* tetragonal AlCoGe (P4/nmm): r²SCAN (remark: without LO-TO splitting) highest optical phonon frequency at Γ 370 cm-1